Simulation summary

According to HSE06 with spin–orbit coupling, hole transport in orthorhombic antiperovskite Ca₃SiO in No. 62 has a Seebeck coefficient α for a doping density of 1e+21/cm³ at 300 K of 24 μV/K. According to HSE06 hybrid DFT, hole transport in PrZn₃P₃ in No. 194 has a Seebeck coefficient α for a doping density of 1e+18/cm³ at 300 K of 446 μV/K, a Seebeck coefficient α for a doping density of 1e+19/cm³ at 300 K of 252 μV/K, a Seebeck coefficient α for a doping density of 1e+20/cm³ at 300 K of 83 μV/K and a Seebeck coefficient α for a doping density of 1e+21/cm³ at 300 K of 35 μV/K.